DFT results

At the r²SCAN level, orthorhombic VRh2Zn intermetallic (space group Pmmm, no. 47) shows a compression modulus of 216 GPa.
At the r²SCAN level, hexagonal Mn4ZnSiC2 (space group P-6m2, no. 187) shows a carbon 2p occupation number per atom of 3.4 and an occupied C 2p band centre relative to E_F of -5.39 eV.
According to r²SCAN, rhombohedral MgIn8Ga6 intermetallic (space group R-3, no. 148) has an absorptive part of the interband relative permittivity at 3 eV of 9.8 and an absorptive part of the interband relative permittivity at 5 eV of 2.5.
According to r2SCAN+rVV10, rhombohedral lead bismuth platinum iodide PbBi6PtI12 (space group R-3, no. 148) has a linear pressure coefficient of E_g of -54.2 meV/GPa, a calculated volumetric deformation potential of the energy gap of 0.77 eV, a calculated rate of change of the minimum vertical gap with the natural logarithm of volume of 0.97 eV and an incompressibility K of 14.2 GPa.
According to r²SCAN, tetragonal Sc2AgAu3 intermetallic (space group P4mm, no. 99) has an unscreened free-electron (Drude) plasma energy of 4.25 eV, a minimum principal-axis bare plasma energy ħω_p,min of 3.47 eV, a lowest plasmon frequency of 11.29 eV, a solar absorptance α_s (opaque) of 51 %, a fraction of daylight transmitted by a 10-nm-thick film of 22 % and a hyperbolic bandwidth of 0.00 eV.
According to r²SCAN, trigonal ScZr3Zn8 intermetallic (space group P3m1, no. 156) has a scandium 3d occupation number per atom of 2.2, an occupied Sc 3d band centre relative to E_F of -1.24 eV, a zirconium 4d occupation number per atom of 3.6, an occupied Zr 4d band centre relative to E_F of -1.55 eV, a zinc 3d occupation number per atom of 9.9 and an occupied Zn 3d band centre relative to E_F of -7.33 eV.
According to r2SCAN+rVV10, orthorhombic Cs5SiAs3 (space group Pnma, no. 62) has an occupied As 4p band center relative to the valence band maximum of -1.29 eV.
According to r²SCAN, rhombohedral ScNb6Sn5 intermetallic (space group R-3m, no. 166) has an absorptive part of the interband relative permittivity at 0.5 eV of 73, an absorptive part of the interband relative permittivity at 0.75 eV of 51, an absorptive part of the interband relative permittivity at 1 eV of 41, an absorptive part of the interband relative permittivity at 1.25 eV of 31, an absorptive part of the interband relative permittivity at 1.5 eV of 27 and an absorptive part of the interband relative permittivity at 2 eV of 19.
At the r²SCAN level, hexagonal Y3IrAu2In3 intermetallic (space group P-62m, no. 189) shows a dip position in the reflection spectrum of 410 nm and a reflectance at the local minimum of the reflection spectrum of 40 %.
At the r²SCAN level, monoclinic Ag3GeBr2F6 (space group C2/m, no. 12) shows a size of the Br NMR quadrupolar coupling C_Q of 168 MHz and a highest nuclear quadrupole resonance frequency of bromine of 84.4 MHz.
According to r²SCAN, cubic lithium yttrium sulfide LiY3S4 (space group Pm-3m, no. 221) has a fraction of daylight transmitted by a 10-nm-thick film of 86 % and an average imaginary part of the interband relative permittivity (800–2500 nm) of 0.47.
According to r²SCAN, Ni2FeGe (space group P21/m) has an average Bader charge of Ni of -0.15 e, an average Bader charge of Fe of 0.35 e and an average Bader charge of Ge of -0.05 e.